Computed values

[HSE06 on r2SCAN geometries] a-InGaZnO4 (low density, 5.24 g/cc), Zn atom (neighbours O at 1.94, 2.06 and 2.17 Å; H at 1.61 Å; nearest metal Zn at 2.89 Å; 1.61 Å from the defect) at an O vacancy holding two H (charge 0; as two H on metals; the missing O was bonded to 2 Ga and 2 Zn; nearest metals Ga at 1.8 Å, Zn at 2.1 Å, Ga at 2.7 Å, Zn at 2.7 Å and Zn at 3.6 Å) (remark: such values missed their lab check; a learned potential made the glass; includes a lasting rearrangement of the glass): quadrupole coupling C_Q of ⁶⁷Zn = 25.9 MHz, field-gradient asymmetry η = 0.78